Relaxed structures from a DFT study of interstitial Zn at the As core of the 90° Shockley partial in AlAs (F-43m)

They can include metastable forms and reference structures, such as a clean host or a free molecule. Learned potentials proposed many of the starting structures, and made any amorphous part.

The defect in the dipole's cell (Al288As288Zn), relaxed in r2SCAN:
577
Lattice="19.6482 -19.728 0.0167 22.0094 19.728 -0.0284 0 0 16.0645" pbc="T T T"
As 20.437 -16.854 0.029
Al 22.735 -16.014 0.03
As 15.672 -13.561 0.017
As 22.628 -13.555 0.02
Al 17.999 -12.741 0.018
Al 24.915 -12.686 0.008
As 10.983 -10.265 0.019
As 17.976 -10.277 0.015
As 24.894 -10.239 0.006
Al 20.3 -9.453 0.013
Al 13.324 -9.45 0.007
As 20.345 -6.99 0.011
As 27.23 -6.986 0.004
Al 15.72 -6.167 0.008
Al 22.667 -6.156 0.008
Al 29.542 -6.201 0.015
Al 8.63 -6.122 0.018
As 8.554 -3.655 0.024
As 15.851 -3.704 0.004
As 22.802 -3.693 0.007
As 29.6 -3.742 0.008
Al 3.861 -2.863 0.016
Al 18.213 -2.882 0.009
Al 25.131 -2.857 -0.002
As 18.554 -0.433 0.006
Al 1.203 0.428 0.018
Al 20.882 0.422 0.005
As 7.635 2.898 -0.006
As 21.167 2.875 -0.001
As 35.454 2.859 0.011
Al 23.498 3.716 -0.005
Al 30.605 3.662 0.009
Al 37.786 3.706 -0.013
Al 16.659 3.752 -0.001
As 30.628 6.14 -0.002
As 16.728 6.194 -0.001
As 23.619 6.174 -0.002
Al 19.032 7 -0.002
Al 25.949 6.998 -0.003
Al 32.97 6.976 -0.015
As 12.151 9.453 -0.007
As 19.063 9.451 -0.003
As 25.999 9.462 -0.003
Al 14.465 10.219 0.002
Al 21.372 10.265 -0.011
Al 28.326 10.291 -0.001
As 14.451 12.655 0.019
As 28.317 12.759 -0.007
Al 16.737 13.49 -0.02
Al 23.656 13.562 -0.012
As 23.566 16.02 -0.024
Al 31.927 -3.05 0.122
As 3.526 -0.413 0.084
Al 8.022 0.441 0.061
Al 14.058 0.637 0.168
As 32.449 -0.642 0.483
Al 11.523 0.65 1.551
As 34.662 -0.612 1.659
As 12.259 -3.606 1.879
Al 39.439 0.45 1.886
As 10.952 2.988 1.945
As 20.113 15.95 1.943
As 16.951 -16.867 2.026
Al 19.277 -16.026 2.041
As 19.157 -13.572 2.029
As 26.063 -13.505 2.001
Al 14.456 -12.799 2.03
Al 21.472 -12.739 2.027
As 14.47 -10.309 2.025
As 21.447 -10.28 2.02
As 28.336 -10.247 2.004
Al 16.804 -9.472 2.026
Al 30.646 -9.481 2.017
Al 9.822 -9.411 2.034
Al 23.756 -9.437 2.019
As 16.858 -6.996 2.028
As 23.797 -6.981 2.016
As 30.641 -7.045 2.026
As 9.843 -6.916 2.028
Al 19.197 -6.173 2.021
Al 26.109 -6.157 2.012
Al 12.194 -6.096 1.964
As 5.068 -3.666 2.035
As 19.336 -3.707 2.025
As 26.22 -3.698 2.011
Al 35.178 -3.034 1.972
Al 14.684 -2.855 1.989
Al 21.68 -2.863 2.013
Al 28.534 -2.89 2.02
As 22.019 -0.412 2
As 28.803 -0.43 1.97
Al 17.487 0.421 2.014
Al 24.385 0.426 1.965
As 4.237 2.876 2.014
As 17.734 2.874 2.007
As 24.661 2.88 1.989
Al 34.109 3.609 1.99
Al 20.047 3.71 2.007
Al 27.021 3.691 1.984
Al 6.49 3.778 1.981
Al 13.229 3.827 2.009
As 34.115 6.096 1.994
As 20.161 6.167 2.007
As 27.118 6.161 1.996
As 13.286 6.253 2.008
Al 8.707 7.043 1.968
Al 15.601 6.999 2.013
Al 22.476 6.998 2.006
Al 29.459 6.981 2.012
As 15.613 9.438 2.016
As 22.524 9.457 2.004
As 29.503 9.463 2.006
Al 17.911 10.255 2.007
Al 24.841 10.291 2.005
As 17.888 12.707 1.998
As 24.829 12.755 2.002
Al 20.193 13.505 1.981
Al 27.15 13.596 2.006
Al 22.381 16.839 1.975
As 22.094 19.301 1.963
Al 32.96 -6.339 2.067
As 32.95 -3.925 2.127
Al 7.389 -2.788 2.066
As 15.17 -0.424 2.06
Al 4.707 0.437 2.067
As 31.684 2.837 2.061
As 7.096 -0.331 2.183
Al 31.072 0.436 2.17
As 11.813 -0.416 3.756
Al 11.193 -2.803 3.946
Al 34.232 0.421 3.92
As 20.445 -16.862 4.039
Al 22.745 -16.018 4.041
As 15.605 -13.7 4.035
As 22.631 -13.56 4.031
Al 17.945 -12.811 4.035
Al 24.927 -12.715 4.025
As 10.98 -10.287 4.038
As 17.952 -10.333 4.028
As 24.899 -10.259 4.023
Al 20.279 -9.481 4.026
Al 13.308 -9.432 4.023
Al 27.202 -9.434 4.015
As 20.339 -7.014 4.023
As 27.226 -6.983 4.021
As 13.339 -6.937 4.003
Al 22.659 -6.163 4.021
Al 29.535 -6.192 4.032
Al 15.695 -6.142 4.029
Al 8.69 -6.023 4.041
As 15.796 -3.666 4.037
As 22.798 -3.702 4.018
As 29.595 -3.736 4.038
As 36.364 -3.73 4.01
As 8.723 -3.503 4.05
Al 3.828 -2.872 4.032
Al 18.18 -2.867 4.022
Al 25.122 -2.859 4.022
As 38.763 -0.571 3.97
As 3.504 -0.417 4.021
As 25.433 -0.407 4.008
Al 1.18 0.417 4.011
Al 20.872 0.42 4.013
Al 27.764 0.438 4.021
As 35.218 2.723 4.01
As 14.317 2.883 3.986
As 21.178 2.873 4.008
As 28.142 2.88 4.021
As 7.558 3.026 4.015
Al 37.69 3.525 4.01
Al 16.619 3.702 4.018
Al 23.512 3.709 4.002
Al 9.845 3.819 3.998
As 30.603 6.148 4.04
As 16.715 6.157 4.02
As 23.633 6.172 4.007
As 9.854 6.258 3.969
Al 32.955 6.947 4.02
Al 12.152 7.046 4.015
Al 19.021 6.981 4.017
Al 25.963 7.003 4.007
As 19.055 9.436 4.014
As 12.156 9.48 4.012
As 26.018 9.475 4.008
Al 14.477 10.229 4.034
Al 21.363 10.262 4.013
Al 28.349 10.32 4.014
As 21.338 12.718 4.009
As 28.367 12.806 4.009
Al 16.751 13.525 4.008
Al 23.641 13.554 4.007
As 23.536 16.013 3.999
Al 19.053 16.714 3.998
Al 31.896 -2.958 4.102
As 18.517 -0.416 4.059
Al 14.088 0.421 4.082
Al 30.52 3.677 4.081
As 14.474 12.662 4.058
As 31.994 -0.482 4.182
Al 8.063 0.633 4.291
Zn 36.696 -0.328 4.859
Al 10.365 0.63 5.421
As 16.946 -16.915 6.043
Al 19.265 -16.041 6.04
As 19.151 -13.583 6.041
As 26.059 -13.509 6.046
Al 14.446 -12.809 6.037
Al 21.467 -12.746 6.037
As 14.466 -10.319 6.021
As 21.442 -10.285 6.034
As 28.337 -10.251 6.019
Al 16.799 -9.482 6.029
Al 30.646 -9.469 6.033
Al 9.821 -9.416 6.045
Al 23.75 -9.438 6.026
As 16.857 -7.01 6.022
As 23.791 -6.981 6.029
As 30.644 -7.034 6.037
As 9.844 -6.921 6.044
Al 19.192 -6.18 6.025
Al 26.103 -6.153 6.028
Al 12.191 -6.085 6.029
As 5.033 -3.703 6.033
As 19.327 -3.718 6.018
As 26.214 -3.696 6.033
As 12.255 -3.591 6.033
Al 21.665 -2.873 6.019
Al 7.339 -2.811 6.042
As 21.981 -0.421 6.012
Al 24.299 0.439 6.002
As 4.215 2.878 6.04
As 17.732 2.864 6.023
As 24.636 2.887 6.021
As 10.982 2.959 5.959
Al 20.048 3.696 6.017
Al 26.984 3.719 6.031
Al 6.48 3.771 6.047
Al 13.263 3.758 6.003
As 34.111 6.075 6.033
As 13.287 6.204 6.005
As 20.164 6.157 6.02
As 27.104 6.181 6.026
Al 8.707 7.034 5.988
Al 15.593 6.991 6.03
Al 22.479 6.986 6.018
Al 29.447 6.991 6.049
As 15.613 9.434 6.042
As 22.522 9.445 6.019
As 29.499 9.469 6.03
Al 17.911 10.257 6.021
Al 24.838 10.275 6.018
As 17.89 12.709 6.021
As 24.816 12.736 6.014
Al 20.195 13.512 6.037
Al 27.133 13.569 6.013
Al 22.396 16.833 6.031
Al 32.949 -6.272 6.069
As 32.931 -3.846 6.111
Al 35.194 -3.019 6.054
Al 28.526 -2.87 6.05
Al 14.662 -2.808 6.068
As 34.801 -0.594 6.138
As 6.778 -0.409 6.111
As 28.827 -0.418 6.054
Al 4.508 0.42 6.079
Al 17.365 0.418 6.077
Al 39.546 0.396 6.082
As 31.674 2.817 6.111
Al 34.091 3.579 6.062
As 20.119 15.959 6.058
As 22.207 19.3 6.062
As 14.986 -0.357 6.202
Al 31.181 0.384 6.3
As 10.233 -0.409 7.692
Al 10.847 -2.793 7.944
As 15.66 -13.588 8.045
As 22.626 -13.558 8.047
Al 17.985 -12.754 8.05
Al 24.912 -12.69 8.039
As 17.967 -10.288 8.043
As 24.89 -10.244 8.036
Al 13.313 -9.462 8.032
Al 20.29 -9.46 8.042
Al 27.198 -9.44 8.026
As 13.367 -6.981 8.011
As 20.333 -6.998 8.039
As 27.217 -6.994 8.033
Al 15.714 -6.17 8.032
Al 22.652 -6.161 8.036
Al 29.526 -6.212 8.044
As 29.583 -3.769 8.047
As 15.848 -3.709 8.028
As 22.771 -3.701 8.035
Al 18.206 -2.882 8.033
Al 25.089 -2.86 8.028
As 18.565 -0.438 8.023
As 25.358 -0.405 8.027
As 38.32 -0.443 8.022
Al 20.878 0.421 8.018
Al 27.676 0.441 8.005
As 35.433 2.814 8.018
As 7.626 2.886 8.021
As 21.172 2.872 8.031
As 28.123 2.878 8.048
As 14.401 3.024 8.023
Al 23.5 3.712 8.034
Al 37.764 3.676 8.024
Al 9.872 3.79 7.968
Al 16.683 3.768 8.033
As 9.849 6.232 7.987
As 16.75 6.207 8.035
As 23.622 6.171 8.033
Al 32.95 6.945 8.044
Al 12.154 7.012 8.012
Al 19.047 7.01 8.029
Al 25.949 6.996 8.04
As 12.153 9.449 8.013
As 19.07 9.46 8.03
As 25.996 9.458 8.033
Al 14.457 10.245 8.046
Al 21.378 10.267 8.034
Al 28.323 10.281 8.042
As 21.356 12.718 8.042
As 28.308 12.746 8.029
Al 16.736 13.493 8.039
Al 23.658 13.556 8.031
As 23.568 16.011 8.037
Al 18.921 16.82 8.034
As 20.433 -16.859 8.058
Al 22.728 -16.017 8.058
As 10.976 -10.288 8.055
Al 8.618 -6.131 8.054
As 36.316 -3.797 8.068
As 8.534 -3.673 8.058
Al 31.876 -2.975 8.149
Al 3.859 -2.868 8.062
As 3.538 -0.416 8.147
Al 1.227 0.429 8.123
Al 7.947 0.411 8.082
Al 35.968 0.386 8.062
Al 30.513 3.657 8.117
As 30.6 6.135 8.068
As 14.438 12.688 8.071
Al 13.97 0.627 8.29
As 32.183 -0.573 8.352
Al 11.651 0.621 9.396
As 12.267 -3.589 9.894
As 34.76 -0.514 9.947
As 26.063 -13.513 10.029
As 14.468 -10.302 10.048
As 21.445 -10.279 10.049
As 28.338 -10.253 10.028
Al 30.655 -9.493 10.036
Al 23.751 -9.443 10.048
As 30.655 -7.064 10.035
As 23.782 -6.988 10.044
Al 26.092 -6.173 10.039
Al 12.197 -6.079 9.986
As 26.179 -3.716 10.034
Al 21.656 -2.866 10.046
Al 28.484 -2.912 10.034
Al 14.703 -2.829 10.018
As 28.726 -0.453 9.994
Al 24.267 0.441 10.036
Al 39.397 0.419 10.038
As 4.229 2.874 10.046
As 10.96 2.943 9.962
As 17.755 2.867 10.038
Al 34.17 3.542 10.043
Al 20.055 3.707 10.043
Al 6.485 3.769 10.004
Al 13.223 3.813 10.001
As 34.129 6.055 10.033
As 13.289 6.246 10.035
As 20.168 6.165 10.039
Al 8.707 7.038 9.992
Al 15.599 7.002 10.038
Al 22.48 6.996 10.043
As 15.614 9.443 10.046
As 22.528 9.454 10.044
Al 17.915 10.255 10.042
Al 24.842 10.29 10.043
As 17.89 12.703 10.046
As 24.831 12.752 10.042
Al 20.18 13.542 10.037
Al 27.149 13.593 10.042
As 20.085 15.999 10.035
Al 22.368 16.845 10.031
As 22.069 19.301 10.049
As 16.972 -16.86 10.052
Al 19.282 -16.021 10.064
As 19.166 -13.564 10.056
Al 14.457 -12.789 10.056
Al 21.476 -12.738 10.055
Al 16.803 -9.466 10.053
Al 9.823 -9.411 10.066
As 16.852 -6.994 10.055
As 9.848 -6.916 10.056
Al 19.189 -6.172 10.05
Al 32.942 -6.242 10.108
As 5.067 -3.671 10.075
As 19.318 -3.708 10.055
Al 35.17 -2.912 10.054
Al 7.386 -2.793 10.102
As 15.269 -0.431 10.085
As 21.941 -0.412 10.053
Al 4.707 0.436 10.126
Al 17.537 0.407 10.06
As 31.722 2.758 10.112
As 24.637 2.886 10.05
Al 26.997 3.708 10.067
As 27.108 6.173 10.054
Al 29.457 6.973 10.081
As 29.505 9.457 10.052
As 32.913 -3.804 10.185
As 7.078 -0.341 10.234
Al 31.037 0.353 10.285
As 11.801 -0.397 11.701
Al 35.905 0.403 11.898
Al 27.186 -9.477 12.041
Al 13.312 -9.421 12.047
As 27.187 -7.041 12.045
As 13.341 -6.928 12.027
Al 29.503 -6.318 12.041
As 29.496 -3.903 12.018
Al 25.096 -2.871 12.044
Al 11.21 -2.773 11.961
As 25.36 -0.415 12.043
As 38.262 -0.424 12.017
Al 14.085 0.402 12.04
Al 27.67 0.417 11.977
As 35.466 2.847 12.033
As 14.313 2.872 11.993
As 7.56 3.021 12.04
Al 16.612 3.694 12.031
Al 37.791 3.695 12.027
Al 9.85 3.814 11.978
As 16.715 6.15 12.042
As 9.851 6.254 11.994
Al 32.975 6.947 12.04
Al 12.149 7.042 12.033
Al 19.02 6.975 12.044
As 19.058 9.429 12.045
As 12.15 9.474 12.043
As 26.02 9.485 12.048
Al 21.361 10.267 12.045
Al 28.35 10.328 12.049
As 21.338 12.726 12.042
As 28.375 12.812 12.042
Al 16.735 13.521 12.047
Al 23.642 13.56 12.042
As 23.54 16.018 12.039
Al 18.92 16.847 12.029
As 20.447 -16.854 12.073
Al 22.746 -16.02 12.074
As 15.677 -13.57 12.059
As 22.628 -13.564 12.063
Al 18 -12.743 12.062
Al 24.923 -12.731 12.053
As 10.985 -10.285 12.065
As 17.978 -10.281 12.058
As 24.883 -10.281 12.052
Al 20.299 -9.457 12.057
As 20.341 -6.997 12.055
Al 22.657 -6.16 12.052
Al 15.698 -6.141 12.061
Al 8.698 -6.018 12.067
As 36.312 -3.757 12.052
As 15.8 -3.67 12.068
As 22.778 -3.702 12.051
As 8.739 -3.501 12.075
Al 3.83 -2.867 12.069
Al 18.181 -2.866 12.062
As 3.507 -0.412 12.085
As 18.54 -0.42 12.119
Al 1.174 0.423 12.07
Al 20.87 0.425 12.087
As 28.18 2.847 12.066
As 21.171 2.876 12.057
Al 30.607 3.604 12.123
Al 23.498 3.719 12.054
As 30.631 6.099 12.09
As 23.629 6.179 12.051
Al 25.955 7.016 12.053
Al 14.466 10.233 12.053
As 14.457 12.668 12.071
Al 31.722 -3.03 12.196
Al 8.083 0.632 12.313
As 31.205 -0.613 12.665
Al 10.407 0.645 13.393
As 28.927 -0.599 13.816
As 34.906 -0.452 13.922
Al 28.487 -3.016 14.02
Al 35.158 -2.921 14.034
Al 39.376 0.421 14.024
As 10.969 2.974 13.968
Al 27.003 3.714 14.041
Al 13.245 3.765 13.986
As 13.283 6.209 14.032
As 34.186 6.16 14.049
Al 8.71 7.031 14.016
Al 15.591 6.986 14.046
As 22.522 9.447 14.048
Al 17.913 10.248 14.049
As 17.892 12.697 14.043
As 24.823 12.743 14.045
Al 20.18 13.547 14.045
Al 27.14 13.577 14.042
As 20.084 16.008 14.033
Al 22.369 16.855 14.044
As 16.964 -16.856 14.074
Al 19.282 -16.024 14.079
As 19.164 -13.565 14.074
As 26.061 -13.509 14.079
Al 14.504 -12.732 14.064
Al 21.476 -12.741 14.072
As 14.489 -10.261 14.055
As 21.444 -10.281 14.067
As 28.338 -10.256 14.053
Al 30.649 -9.478 14.071
Al 9.826 -9.41 14.069
Al 16.823 -9.45 14.065
Al 23.75 -9.448 14.059
As 16.869 -6.986 14.059
As 23.779 -6.995 14.061
As 30.648 -7.043 14.073
As 9.848 -6.916 14.072
Al 32.958 -6.285 14.093
Al 19.204 -6.168 14.064
Al 26.091 -6.196 14.057
Al 12.197 -6.087 14.057
As 32.935 -3.851 14.129
As 5.048 -3.695 14.062
As 19.337 -3.709 14.06
As 26.171 -3.744 14.053
As 12.258 -3.595 14.054
Al 21.675 -2.867 14.064
Al 7.359 -2.815 14.065
Al 14.663 -2.833 14.097
As 22 -0.417 14.077
Al 4.557 0.427 14.12
Al 17.374 0.42 14.109
Al 24.318 0.443 14.06
As 31.938 2.83 14.136
As 4.225 2.881 14.076
As 17.712 2.866 14.054
As 24.648 2.892 14.057
Al 20.033 3.699 14.057
Al 34.274 3.693 14.053
Al 6.49 3.773 14.072
As 20.155 6.158 14.056
As 27.112 6.178 14.055
Al 22.47 6.99 14.053
Al 29.457 6.991 14.064
As 15.612 9.428 14.057
As 29.505 9.47 14.056
Al 24.836 10.283 14.052
As 22.076 19.315 14.052
As 6.843 -0.405 14.168
As 14.982 -0.374 14.182
Al 32.645 0.442 14.322
As 10.384 -0.381 15.729
Al 35.961 0.434 15.924
As 13.371 -6.972 16.049
As 36.31 -3.788 16.025
Al 10.882 -2.81 15.983
As 25.538 -0.409 15.993
As 38.268 -0.449 16.03
Al 27.921 0.432 15.952
As 28.211 2.876 16.019
Al 9.874 3.805 15.98
As 9.85 6.241 16.024
Al 12.154 7.016 16.044
As 21.355 12.718 16.04
Al 18.918 16.815 16.035
Al 27.205 -9.436 16.061
As 14.336 3.035 16.051
